- (11-20)-oriented rhombohedral Sc4Au3In surface in R-3m, no. 166, 12.0 Å film: DFT (PBEsol) surface energy 1.2 J/m2
- PbFCl-type europium(III) oxychloride, nitrogen incorporated on the oxygen sublattice (N_{O}), 1 in 8: DFT (r2SCAN) substitution energy 5.0 eV
- tetragonal La2AgSi2 in P4/mbm, no. 127, neutral boron interstitial defect (B_{i}), 30-atom cell, from the pure elements: DFT (r2SCAN) defect formation energy 0.6 eV
- (100)-oriented orthorhombic NbRu5 surface in Cmmm, no. 65, 7.6 Å film: WC (remark: doubtful: the average over energy may be far from the value at the Fermi level itself, and can even change the other way) density of states within about 0.2 eV of the Fermi level 1.413 states/eV per atom